Calculated properties

V_O filled by two H in amorphous Ga-Zn-O, Ga:Zn = 1:1, n = 8 electron-trap sites, E_F = E_CBM
functional: hybrid DFT (HSE06)
remark: a learned potential made the glass; not checked against measurements
share of sites most stable in charge state 0: 62 %
share of sites most stable in charge state +2: 38 %

O-site vacancy in amorphous quaternary In–Ga–Zn–O, In:Ga:Zn = 1:1:4, n = 24 electron-trap sites, E_F = E_CBM
functional: HISS
remark: a learned potential made the glass; not checked against measurements
share of sites most stable in charge state 0: 75 %
share of sites most stable in charge state +2: 25 %

V_O in a-In-Ga-O (In:Ga = 1:1), n = 32 electron-trap sites, E_F = E_CBM
functional: DD-PBE0
remark: a learned potential made the glass; not checked against measurements
share of sites most stable in charge state 0: 69 %
share of sites most stable in charge state +2: 31 %